Simulation summary

* carbon-doped oxide (SiCOH) with two CH3 for every three Si (amorphous Si27C18O45H54 model), one CH4 molecule, at one cell's lowest site, centred 2.68 Å from the nearest atom of the undisturbed glass, closest contact H to H 2.36 Å: r2SCAN on r2SCAN+rVV10 geometries (remark: not checked against measurements; the glass is a bond-switching model) solution energy E_sol (gas-phase reference, negative = bound) -0.02 eV
* diamond-cubic germanium (No. 227), B-vacancy complex, at the measured lattice, charge 0, spin 1/2, about Cs symmetry, nucleus: Ge with 3 Ge at 2.47 to 2.54 Å, 3.61 Å from the atom with the most spin, mean of 2 alike: PBEsol on HSE06 geometries (remark: sensitive to the k-mesh) site spin magnetisation (Voronoi-cell integration) 0.029 electrons
* CH3N(CH2)CH3 on the mixed aluminum/rhodium-terminated RhAl (110) surface: RPBE//rev-vdW-DF2 (remark: the same calculation in rev-vdW-DF2 missed its lab check) formation energy (gas-phase references: CH4, NH3, H2) 3.64 eV
* CH2C(ads) → CH2(ads) + C(ads) on Rh(111): harmonic transition-state theory on RPBE//rev-vdW-DF2 log10 of the forward rate constant in s⁻¹ at 200 °C -3.9, log10 of the forward rate constant in s⁻¹ at 300 °C -1.0, log10 of the forward rate constant in s⁻¹ at 400 °C 1.1, log10(k_rev/s⁻¹) at 300 °C, per site at unit coverages 3.5
* pristine Si(001)(2×1), gain peak (mostly the Ge-H stretch of GeH bonded to three Si) in the infrared difference spectrum (after less before, reacting groups only, field normal to the surface, 20 cm-1 line width) of the step AsH3(g) → AsH2* + H* (at neighbouring atoms of two dimers in one row (bare Si and bare Ge)), 2.4 nm² cell: r2SCAN+rVV10 (remark: not checked against measurements; this method's intensities are noisy on Si and Ge, and weak ones by twofold or more; the product may have lower forms) ΔIIR gained per cell (equal-height single line) 15 km/mol
* clean Pd-terminated Pd2Si(10-10) surface (Fe2P-type structure), cut with its top layer 0.34 Å above the next (Si) layer, primitive surface cell: r2SCAN (remark: not checked against measurements) electron band-switching probability on reflection 0.30
* amorphous HfO2 film surface with an areal OH density of 6.7/nm², reaction HfCl4 → HfCl3* + Cl* at a full inhibitor layer of acetic acid (bound by AcOH + OH* → C2H3O2* + H2O; 6.7 per nm²), 1.19 nm² cell, gas at 10 Pa: transition-state theory on optB88-vdW//r2SCAN+rVV10 (remark: not checked against measurements; from a constrained structure, not a true saddle; one patch of a glass that a learned potential made; other bonds change too; the final products' energy is unknown; with estimated vibrations) log₁₀ of the net reaction rate per surface site (s⁻¹) at 150 °C, side reactions ignored -40.8, log₁₀ of the net reaction rate per surface site (s⁻¹) at 250 °C, side reactions ignored -31.2, log₁₀ of the net reaction rate per surface site (s⁻¹) at 350 °C, side reactions ignored -26.3
* antipolar o-HfO2 (Pbca) with 3.12% Ni cation substitution compensated by 1.56% vacancies on the O sublattice, stress-free, one quasi-random Hf31NiO63 cell: r2SCAN+rVV10 (remark: not checked against measurements) shortest axis of the pseudocubic unit cell 4.986 Å, intermediate edge length of the pseudocubic cell 5.058 Å, largest of the three pseudocubic cell lengths 5.214 Å
* gaseous CHFClI, name: chlorofluoroiodomethane: ωB97M-V//ωB97X-D3(BJ) (remark: not checked against measurements) adiabatic electron affinity (AEA) with the anion as a loose complex of fragments 1.33 eV
* cubic palladium (No. 225), O bound to a monovacancy, O next to 3 Pd: r2SCAN (remark: run without spin, though r2SCAN would give the crystal moments) partial charge on oxygen from Bader analysis -0.71 e, O Bader volume 9.9 Å3
* reaction NO(g) + e⁻ → N⁺(g) + O⁻(g) + e⁻: ωB97M-V//ωB97X-D3(BJ) (remark: not checked against measurements) thermochemical threshold Eth(0 K) 19.62 eV
* α-quartz SiO2 (P3221), As on Si's site next to P on Si's site, charge +1, spin 1/2, about C1 symmetry, nucleus: As with 4 O at 1.72 to 2.01 Å, part of the defect and with the most spin: HSE06 (remark: this charge is never the stable one; the isotropic part lacks core polarization; in a test radical the isotropic part was over 25% off the all-electron value) isotropic part of the ⁷⁵As hyperfine interaction 4532 MHz, ⁷⁵As anisotropic hyperfine constant b (A∥ = a + 2b) 93.5 MHz
* reaction 3 Rh(Me-amd)(CO)2(g) + 4 SiH4(g) → Rh3Si4(s) + 3 CH3NCCH2(g) + 3 HCN(g) + 6 CO(g) + 25/2 H2(g), Me-amd: N,N'-dimethylacetamidinate: ωB97M(2) with measured sublimation enthalpies and rev-vdW-DF2's formation energy of the solid (remark: the same calculation in ωB97M-V missed its lab check) ΔH(298 K) of reaction 5.24 eV
* zinc-blende gallium monophosphide (No. 216), H interstitial defect, charge +1, no free-carrier scattering: HSE06 (partly with r2SCAN force constants) + T-matrix and Boltzmann transport (remark: the same calculation in r2SCAN missed its lab check on dopants that give free carriers; the defect's scattering is probably a little low; rough, as an atom is too loosely held to be harmonic) 300 K lattice thermal conductivity at a defect density of 1E17 cm-3 112 W/m·K, lattice thermal conductivity at 300 K for a defect concentration of 1 × 10¹⁸ cm⁻³ 101 W/m·K, κL at 300 K with 1 × 10¹⁹ defects/cm³ 71.0 W/m·K, lattice thermal conductivity at 300 K for a defect concentration of 1 × 10²⁰ cm⁻³ 36.0 W/m·K, lattice thermal conductivity at 300 K for a defect concentration of 1 × 10²¹ cm⁻³ 13.7 W/m·K
* single gas-phase pair of neutral F and Mn atoms, lowest electronic state found, relative to the separate atoms: scalar-relativistic PBE0 (remark: not checked against measurements) interaction potential at an internuclear distance of 0.9 Å 48.47 eV, interaction potential at an internuclear distance of 1 Å 29.49 eV, interaction potential at an internuclear distance of 1.1 Å 16.67 eV, interaction potential at an internuclear distance of 1.2 Å 7.768 eV, interaction potential at an internuclear distance of 1.3 Å 2.337 eV, interaction potential at an internuclear distance of 1.4 Å -0.859 eV
* an adlayer of atomic Ni on Si-terminated NiSi2(111), 1.15 nm² cell: r2SCAN+rVV10//rev-vdW-DF2 (remark: not checked against measurements; the surface itself rearranges; may include the slab's own magnetism) mean formation energy per adsorbate at 18.2 per nm², against Ni(s) -0.08 eV